Computed values

Within rev-vdW-DF2, Ni(C2H5)Cl adspecies on the Al termination of Ni2Al3(10-11) is found to have an intramolecular Ni–Cl bond length of the adsorbed species of 2.35 Å.